First-principles data

[r2SCAN meta-GGA] HfSn3O8 [Pmmm, #47]: a = 3.202 Å, b-axis lattice constant = 6.755 Å, unit cell dimension c = 6.782 Å, ρ_calc = 7.500 g/cc, ⟨d_NN⟩ = 2.068 Å
[r2SCAN meta-GGA] Na2SnGeBr6 [R3, #146] (remark: doubtful: the cell's symmetry or starting geometry may have kept it from a lower structure): calculated band gap = 2.00 eV